## CaMn2Ge2 [I4/mmm]
GGA-PBE results
theoretical band gap Eg: 0.0 eV

## Li₄PbO₄ (lithium orthoplumbate) [P4̄3m]
HSE results
theoretical band gap Eg: 3.1 eV

## Mg₃PoSe₂ [I4̄m2]
an optimally tuned hybrid with spin-orbit coupling results
theoretical band gap Eg: 2.3 eV

## CeBr2Cl2 [P2/c]
HSE results
theoretical band gap Eg: 2.2 eV